Relaxed structures from a DFT study of interstitial Ge near the interface of HfO2/SiO2 on Si0.75Ge0.25(001) strained to Si

They can include metastable forms and reference structures, such as a clean host or a free molecule. Learned potentials proposed many of the starting structures, and made any amorphous part.

A periodic cell (Ge45H8Hf66O260Si200, charge -1, net moment 1 μB), relaxed in HSE06:
579
Lattice="10.8885 10.8885 0 -10.8885 10.8885 0 1.0626 -0.3853 38.1647" pbc="T T T"
O -7.967 13.516 0.074
O 2.828 13.632 0.083
O -2.557 18.978 0.15
O -2.577 8.117 0.155
Si -1.409 9.243 0.223
Si -6.839 14.685 0.227
Si 4.037 14.719 0.238
Si -1.414 20.132 0.224
Si 1.608 1.683 0.311
Si 2.041 7.066 0.276
Si -6.83 9.376 0.319
Si 4.105 9.417 0.335
Si 1.589 12.611 0.332
Si 1.995 17.934 0.311
Si -1.903 3.514 0.362
Si -3.681 6.959 0.422
Si -3.686 17.849 0.416
Si 7.442 12.624 0.485
Si -3.391 12.66 0.514
Si -1.759 14.431 0.512
Si 0.257 8.093 1.489
Si 0.247 19.009 1.524
Si 3.031 5.449 1.611
Ge -5.302 8.16 1.649
Ge -8.08 10.915 1.593
Ge 2.824 10.944 1.581
Si 8.497 10.906 1.637
Si -5.213 13.629 1.64
Si 5.661 13.639 1.629
Si 3.06 16.368 1.648
Ge 0.053 2.797 1.671
Ge -2.611 5.321 1.732
Ge 5.595 8.156 1.662
Si -2.379 10.906 1.655
Ge 0.061 13.62 1.774
Ge -2.594 16.25 1.752
Si -1.068 6.722 2.929
Ge 1.559 4.149 3.008
Si -9.382 9.495 3.005
Si 1.511 9.491 2.97
Ge -3.869 9.58 2.991
Ge 7.024 9.586 2.995
Si -6.592 12.225 2.963
Si 4.288 12.251 2.966
Ge 1.549 15.077 3.008
Si -1.08 17.65 2.967
Si -1.122 1.3 3.126
Si -3.994 4.064 3.15
Si 4.319 6.747 3.091
Si -6.561 6.78 3.117
Si -1.122 12.153 3.183
Si -3.977 14.952 3.153
Ge -2.466 8.105 4.331
Si -2.543 2.691 4.41
Si 0.203 5.464 4.432
Si -7.984 8.171 4.385
Si 2.912 8.164 4.358
Si -5.274 10.899 4.392
Si 5.61 10.907 4.386
Ge -7.947 13.585 4.388
Si -2.542 13.576 4.436
Ge 2.926 13.606 4.377
Si 0.191 16.37 4.447
Ge -2.481 19.017 4.364
Si -5.254 5.448 4.526
Si -10.653 10.838 4.465
Si 0.259 10.812 4.476
Si -5.248 16.334 4.522
Si 1.563 6.821 5.741
Si 6.983 12.236 5.744
Si -1.158 4.065 5.774
Si 4.265 4.074 5.798
Si -3.845 6.801 5.819
Si -6.608 9.519 5.777
Si -1.147 9.48 5.766
Si 4.281 9.515 5.762
Si -9.307 12.221 5.809
Si -3.912 12.229 5.76
Si 1.583 12.228 5.81
Si -1.16 14.958 5.788
Si 4.25 14.975 5.8
Si -3.852 17.688 5.828
Si 1.56 17.716 5.763
Si -1.145 20.391 5.774
Ge -2.53 10.857 7.132
Ge 8.35 10.867 7.134
Ge 5.616 13.582 7.143
Si 0.206 2.707 7.156
Si -2.481 5.442 7.169
Ge 2.902 5.456 7.157
Ge 0.186 8.118 7.166
Si -5.229 8.167 7.165
Si 5.654 8.17 7.165
Si -7.932 10.899 7.172
Si 2.965 10.9 7.166
Ge -5.269 13.582 7.156
Si 0.206 13.594 7.165
Si -2.486 16.334 7.18
Ge 2.895 16.345 7.174
Ge 0.176 19.017 7.175
Si -1.154 1.344 8.518
Ge -3.893 4.096 8.543
Si 1.537 4.081 8.543
Si -6.571 6.794 8.541
Si 4.316 6.791 8.538
Ge 1.567 9.542 8.542
Si -1.154 12.228 8.521
Si -1.166 6.772 8.592
Ge -9.323 9.54 8.552
Si -3.883 9.511 8.56
Si 7.004 9.512 8.559
Si -6.601 12.233 8.585
Si 4.293 12.233 8.581
Ge -3.889 14.982 8.555
Si 1.535 14.967 8.556
Si -1.168 17.662 8.601
Si 2.943 2.771 9.897
Si -5.262 5.446 9.945
Si 0.205 5.423 9.947
Si 5.626 5.448 9.946
Si -2.529 8.159 9.938
Si 8.356 8.161 9.941
Si -5.201 10.892 9.933
Si 0.146 10.867 9.909
Si 5.689 10.892 9.933
Si 11.029 10.87 9.911
Ge 8.359 13.561 9.948
Si 2.946 13.655 9.899
Ge -7.924 8.147 9.958
Ge 2.965 8.149 9.953
Ge -2.526 13.557 9.955
Si 0.202 16.311 9.955
Si 1.548 1.374 11.125
Si 1.551 12.259 11.127
Si -1.188 4.09 11.28
Si -3.908 6.809 11.276
Si 1.56 6.784 11.324
Si 6.979 6.809 11.278
Si -6.516 9.536 11.285
Si -1.196 9.522 11.346
Si 4.373 9.535 11.283
Si 9.691 9.523 11.347
Si -1.186 14.975 11.287
Si 1.56 17.669 11.329
Si 4.302 4.091 11.353
Si -3.891 12.206 11.397
Si 6.999 12.208 11.395
Si 4.304 14.978 11.354
Ge 0.168 2.636 12.542
Ge -7.935 10.972 12.502
Ge 2.955 10.969 12.504
Ge 0.172 13.521 12.546
Ge -2.562 5.456 12.682
Si 2.975 5.515 12.702
Ge -5.204 8.169 12.747
Si 0.204 8.159 12.676
Ge 5.684 8.169 12.747
Ge -2.563 16.342 12.684
Si 2.976 16.401 12.705
Si 0.203 19.047 12.676
Si -2.552 10.84 12.798
Si 8.335 10.841 12.798
Si -5.233 13.6 12.759
Si 5.657 13.599 12.759
Ge 1.561 4.055 13.879
Si -9.25 9.572 13.869
Si 1.639 9.571 13.87
Ge 1.563 14.941 13.883
Si -1.154 6.83 14.066
Si -6.608 12.202 14.067
Si -1.122 12.183 14.062
Si 4.282 12.2 14.068
Si 9.765 12.185 14.06
Si 6.978 14.975 14.149
Si -1.154 17.716 14.067
Si 4.232 6.897 14.184
Si -3.912 14.973 14.151
Si 4.234 17.785 14.184
Ge -3.855 9.499 14.345
Ge 7.033 9.5 14.345
Si 2.634 2.482 15.227
Si 0.016 5.191 15.217
Si 2.636 13.368 15.23
Si 0.016 16.077 15.218
Si 0.545 0.159 15.292
Si -2.187 2.951 15.308
Si -7.634 8.757 15.343
Si 3.254 8.755 15.346
Si 0.546 11.045 15.293
Si -2.187 13.837 15.31
Si -5.046 5.742 15.445
Si 5.841 5.742 15.444
Si -5.836 10.403 15.383
Si 5.053 10.401 15.386
Si -2.637 7.809 15.626
Si 8.251 7.808 15.625
O 1.56 1.36 15.732
O 1.562 12.246 15.734
O -1.084 4.083 15.779
O -1.085 14.969 15.781
O -3.821 6.724 15.892
O 7.066 6.724 15.892
H 0.773 5.798 16.331
H 0.773 16.684 16.332
O 3.055 3.279 16.577
O 3.059 14.163 16.58
O 0.305 10.23 16.702
O -2.727 13.075 16.653
O 8.16 13.08 16.651
O 0.306 21.121 16.7
O 2.48 8.642 16.823
H -5.595 10.828 16.792
H 5.293 10.827 16.794
O 2.482 19.533 16.821
O 5.121 5.384 16.864
O 5.124 16.271 16.865
O -1.986 8.056 17.119
O -1.986 18.943 17.119
Si 1.281 9.354 17.674
Si 1.282 20.243 17.672
Si 2.587 3.369 18.118
Si 2.588 14.256 18.12
O -4.415 14.423 18.061
O 6.473 14.422 18.067
O 1.07 3.974 18.237
O -0.846 5.905 18.17
Si -3.029 13.595 18.152
Si 7.861 13.597 18.151
O 1.07 14.861 18.235
O -0.847 16.793 18.17
Si 5.313 4.637 18.272
Si 5.313 15.526 18.274
Si -1.095 7.493 18.359
O 0.336 8.242 18.372
Si -1.093 18.381 18.357
O 0.338 19.129 18.368
O -1.663 3.465 18.634
O -1.664 14.352 18.635
O -8.223 12.784 18.749
O 3.825 4.204 18.782
Si -0.386 4.481 18.807
O -8.93 10.257 18.833
O 1.96 10.257 18.833
O 2.666 12.785 18.754
O 3.825 15.094 18.783
Si -0.386 15.367 18.806
O -3.424 12.378 19.115
O 7.472 12.375 19.109
O -4.951 5.564 19.448
O 5.938 5.564 19.445
Si -8.836 11.635 19.681
Si 2.051 11.634 19.683
O -1.87 7.745 19.789
O -1.864 18.636 19.789
O 0.549 1.251 20.049
O 0.545 12.137 20.047
O -4.238 10.074 20.137
O 6.657 10.074 20.131
O -0.178 4.71 20.38
Si -3.37 11.433 20.409
Si 7.524 11.433 20.405
O -0.176 15.596 20.379
O -1.78 11.14 20.618
O 9.114 11.138 20.617
Si -4.517 5.19 20.964
O -7.976 11.462 21.03
O 2.909 11.461 21.034
Si -4.517 16.076 20.961
Si -0.51 1.026 21.22
O -3.078 4.535 21.248
Si -0.513 11.913 21.219
O -3.077 15.422 21.245
Si -1.699 7.986 21.385
Si -1.694 18.875 21.385
Hf -4.906 8.798 21.465
Hf 5.989 8.797 21.456
O -5.625 15.056 21.594
O 5.264 15.058 21.599
O -4.524 6.662 21.662
O 6.367 6.661 21.658
O 3.236 5.768 21.828
O -0.54 8.945 21.775
O -3.839 12.102 21.793
O 7.055 12.104 21.787
O 3.232 16.655 21.838
O -0.538 19.835 21.783
Hf -1.188 4.462 21.991
O -6.752 8.233 22.027
O 4.143 8.234 22.033
Hf -1.188 15.349 21.988
O -0.865 2.411 22.059
O -0.866 13.299 22.058
O -1.582 6.574 22.23
O -3.046 8.558 22.199
O 7.845 8.557 22.196
O -1.58 17.461 22.227
O 2.842 3.153 22.329
O 1.548 7.712 22.31
O 2.842 14.043 22.336
O 1.545 18.599 22.324
Si 3.873 4.377 22.353
Si 3.874 15.266 22.36
O 0.146 0.28 22.502
Si 3.008 7.197 22.53
O 0.144 11.168 22.5
Si 3.007 18.087 22.537
O -5.491 10.265 22.741
O 5.407 10.263 22.733
Hf -7.762 11.93 22.938
Hf 3.125 11.929 22.942
O 0.377 4.808 23.312
Hf 0.689 9.239 23.292
O 0.377 15.697 23.308
Hf 0.69 20.132 23.301
O 2.585 9.961 23.446
Hf -3.32 6.642 23.488
O -8.301 9.965 23.451
Hf -3.319 17.528 23.483
Hf -4.322 11.742 23.685
Hf 6.57 11.746 23.679
O -6.011 12.83 23.736
O 4.884 12.836 23.727
O 1.576 1.826 23.882
O 1.572 12.714 23.881
O 3.827 4.611 24.006
O -4.428 5.02 23.991
O 3.83 15.497 24.014
O -4.43 15.904 23.977
Hf -0.461 1.549 24.117
O -2.045 4.87 24.108
Hf -0.463 12.436 24.115
O -2.045 15.761 24.105
O 3.343 7.22 24.201
O -5.019 7.619 24.201
O 5.872 7.617 24.199
O -2.494 12.878 24.159
O 8.397 12.879 24.161
O 3.344 18.113 24.208
Hf 1.833 3.836 24.339
Hf -6.456 9.208 24.301
Hf 4.437 9.201 24.284
Hf 1.83 14.725 24.338
O 0.563 7.832 24.82
O 0.564 18.728 24.832
Hf -0.476 6.039 24.894
O -2.173 7.445 24.945
O -0.263 10.614 24.892
O 10.635 10.619 24.902
Hf -0.472 16.93 24.887
O -2.167 18.337 24.936
O 6.212 10.167 25.049
Hf 5.033 5.924 25.146
O -4.674 10.161 25.054
O -7.183 11.222 25.238
O 3.703 11.232 25.213
Hf -3.403 14.503 25.17
Hf 7.488 14.504 25.18
Hf 5.031 16.818 25.152
O 0.107 3.07 25.421
O 0.106 13.961 25.418
O 1.365 5.491 25.617
O 1.368 16.382 25.612
O -4.325 12.573 25.685
O 6.565 12.576 25.682
Hf -6.362 13.079 25.874
Hf 4.528 13.091 25.86
O 2.705 3.013 26.052
O 2.703 13.902 26.051
O -5.314 14.903 26.082
O 5.574 14.906 26.091
Hf 2.149 7.322 26.171
O -7.189 8.781 26.197
O 3.701 8.785 26.182
Hf 2.146 18.213 26.18
O -4.207 6.286 26.493
O 6.694 6.273 26.477
O 3.747 6.032 26.663
O -2.291 9.767 26.685
O 8.603 9.779 26.679
O 3.743 16.922 26.67
O -1.113 6.008 26.768
O -1.106 16.895 26.762
Hf -2.596 7.588 26.949
Hf 8.298 7.588 26.936
Hf -0.371 10.432 26.949
Hf -4.071 10.654 26.917
Hf 6.821 10.66 26.909
O 1.454 0.778 27.022
O 1.272 9.126 27.025
Hf 10.521 10.436 26.96
O 1.444 11.668 27.003
O 1.278 20.018 27.047
O -2.915 3.769 27.072
Hf -7.875 10.473 27.095
Hf 3.008 10.483 27.059
O -2.91 14.648 27.061
O -0.968 1.464 27.208
O -0.971 12.349 27.197
Hf 0.928 2.714 27.326
Hf 0.929 13.607 27.325
O -6.198 11.788 27.511
O 4.68 11.802 27.496
O -4.408 8.847 27.735
O 6.497 8.83 27.697
Hf -4.382 15.81 28.05
Hf -4.385 4.938 28.064
O 1.945 6.91 28.225
O -0.92 7.94 28.184
O 1.936 17.8 28.231
O -0.919 18.832 28.176
O -3.635 12.036 28.342
O 7.253 12.046 28.334
O -0.51 3.925 28.355
O -0.512 14.811 28.355
O 2.232 3.785 28.479
Hf -2.024 13.393 28.537
Hf 8.868 13.4 28.549
O 2.234 14.686 28.477
Hf 3.376 5.463 28.649
O -5.985 14.577 28.613
O 4.901 14.594 28.631
O -2.872 6.189 28.704
Hf 3.374 16.368 28.658
O -2.87 17.073 28.694
Hf -0.94 5.863 28.917
Hf -0.939 16.755 28.907
O -5.684 6.423 29.013
O 5.214 6.4 28.993
O 2.755 9.742 29.019
O -0.272 10.335 29.021
O 10.612 10.335 29.035
Hf 0.827 8.515 29.134
O -8.118 9.738 29.062
Hf 0.825 19.409 29.147
Hf -5.303 12.774 29.367
Hf 5.593 12.793 29.359
O 0.897 1.876 29.512
Hf 5.767 8.338 29.52
O 0.916 12.766 29.502
Hf -5.15 8.367 29.567
O -3.595 14.364 29.562
O 7.29 14.367 29.569
O -5.494 10.521 29.838
O 5.407 10.501 29.787
O -7.179 12.419 30.044
O 3.726 12.416 30.044
O 0.179 6.939 30.268
O 0.166 17.831 30.27
Hf 2.329 2.972 30.37
O -1.624 12.764 30.42
O 9.257 12.775 30.433
Hf 2.345 13.871 30.362
O 2.886 5.098 30.529
O -3.529 8.226 30.529
O 7.373 8.21 30.509
O 2.881 16.004 30.536
Hf -7.292 10.407 30.727
Hf 3.612 10.391 30.657
Hf 0.001 11.379 30.734
Hf 10.879 11.379 30.755
O -1.361 4.676 30.891
O -1.352 15.542 30.907
O 4.398 8.489 30.999
O 0.886 9.363 31.037
O -6.487 8.523 31.088
O 0.879 20.252 31.052
O -5.044 13.4 31.394
O 5.837 13.404 31.397
Hf -2.968 14.129 31.558
Hf 7.915 14.14 31.573
O 1.937 11.751 31.743
O 1.922 0.86 31.76
O 1.028 3.694 31.824
O 1.054 14.581 31.82
Si -0.341 4.506 32.124
Si -3.185 8.414 32.094
Si 7.7 8.402 32.077
Si -0.315 15.387 32.125
O 3.491 3.388 32.23
O -3.845 4.934 32.243
O 3.501 14.288 32.219
O -3.812 15.815 32.238
O -1.724 7.853 32.342
Hf 0.265 7.868 32.301
O -1.733 18.731 32.348
Hf 0.257 18.76 32.313
O 2.391 7.21 32.382
O 7.436 9.943 32.448
O -1.005 10.986 32.425
O 9.845 10.973 32.426
O 2.38 18.115 32.424
O -3.421 9.958 32.473
Hf 2.491 5.186 32.608
Hf 2.511 16.088 32.622
Si -6.071 13.483 32.667
Si 4.819 13.497 32.671
O 0.327 5.814 32.78
O 3.216 9.849 32.803
O -3.073 12.59 32.782
O 7.776 12.578 32.766
O 0.342 16.704 32.772
O -4.389 7.604 32.912
O 6.49 7.585 32.885
O -7.735 9.858 32.897
Hf 4.072 7.954 33.044
O -6.648 11.985 32.96
O 4.241 12.015 33.022
O 4.726 5.948 33.079
Hf -6.867 7.983 33.148
Si -2.471 11.134 33.08
Si 8.374 11.124 33.07
Si 2.737 11.362 33.129
O 4.712 16.866 33.107
O -1.21 3.6 33.192
Si 6.37 5.936 33.243
Si -8.182 11.4 33.183
O -1.125 14.472 33.227
Si -4.528 5.959 33.252
O -5.44 14.171 33.998
O 5.413 14.196 34.016
O 0.299 8.699 34.099
O 0.273 19.596 34.105
O 1.914 11.655 34.448
O 1.913 0.891 34.477
O 2.462 5.258 34.557
O 2.427 16.087 34.578
O -3.72 5.866 34.663
O -2.593 10.94 34.7
O 8.208 10.927 34.686
O -3.717 16.738 34.658
Si -1.003 3.381 34.869
O 3.449 7.705 34.904
Si -0.915 14.309 34.889
O 3.393 18.494 34.994
O 0.472 2.77 35.155
O 0.608 13.753 35.227
O -1.31 4.865 35.42
O -1.591 7.419 35.415
O -2.092 13.369 35.422
O 8.649 13.382 35.378
O -1.277 15.783 35.427
O -1.646 18.337 35.409
O 3.532 2.471 35.46
Si 2.52 6.53 35.548
Si -0.112 8.119 35.54
O 3.453 13.421 35.48
Si -5.761 13.634 35.531
Si 5.077 13.655 35.537
Si -0.152 19.01 35.538
Si -2.416 6.042 35.628
O -4.67 12.412 35.64
O 6.112 12.39 35.648
Si 1.936 12.819 35.589
Si -2.419 16.935 35.626
Si 2.422 17.327 35.611
Si 1.931 2.038 35.704
Si -3.067 12.099 35.718
Si 7.727 12.085 35.705
O 1.013 7.012 35.901
O 0.913 17.846 35.879
H 1.902 3.413 36.821
O -0.084 9.185 36.792
O -5.416 14.611 36.796
O 5.433 14.629 36.794
O -0.092 20.066 36.793
O 1.949 1.038 37.017
O 3.072 5.977 36.962
O 1.857 12.113 37.042
O -3.039 5.989 37.121
O 2.823 16.749 37.076
O -3.033 16.855 37.123
O -2.759 11.64 37.224
O 8.039 11.608 37.204
H -5.119 9.577 37.281
H 5.825 9.608 37.299
H -0.21 14.481 37.354
Ge 1.085 4.385 37.913
O -6.867 7.886 37.996
O 4.03 7.967 38.04
